Simulation summary

| compound | symmetry | case | method | remark | result |
|---|---|---|---|---|---|
| cubic ordered Ba0.5Ca0.5HfO3 | Fm-3m | - | MACE-MPA-0 (machine-learned potential) | - | formation energy per atom -3.46 eV per atom |
| orthorhombic ordered Sn0.5Ge0.5Se | Pmc2_1 | - | rVV10 | - | a-axis lattice constant 4.081 Å; unit-cell edge length b 4.577 Å; c-axis length 11.53 Å; calculated density 5.384 g/cm^3; average nearest-neighbor distance 2.663 Å; min. Se–1NN distance 2.586 Å |
| PbFI | - | 2D sheet, under an in-plane biaxial strain of -1.5% | vdW-DF-cx | without LO-TO splitting | top zone-centre optical mode 341 cm-1 |
| rhombohedral YScIn2N4 | R-3m | - | DFT (PBEsol) | - | formation energy per atom -0.86 eV per atom |